First-principles data

PET-MAD-S 1.6 (machine-learned potential) gives ordered InTe0.5S0.5 [P2/m, #10] (remark: doubtful: it relaxed to a cell whose proportions differ from the given one's by over 8%) a mean atomic volume of 27.3 Å³/atom. MACE-MPA-0 (machine-learned potential) predicts that Cd2PI [P3m1] (+3% uniaxial strain along [11-20]) has a mean atomic volume of 32.9 Å³/atom. CHGNet 0.3.0 (machine-learned potential) gives MgCd2O3 [Cmc21, #36] a mean atomic volume of 14.5 Å³/atom. GFN1-xTB (tight binding) gives In3Al4P3As4 [R3m] a mean atomic volume of 23.5 Å³/atom.